{"compound": "tantalum mononitride", "space_group": "P-6m2, #187", "system": "WC prototype, tensile loading in the [2-1-10] direction at fixed hydrostatic pressure P = 4 GPa, other stresses relaxed, stress and strain referenced to equilibrium at P", "method": "DFT (r2SCAN)", "smallest Christoffel matrix eigenvalue ρv² over all directions at 20% tensile strain [GPa]": 50.2}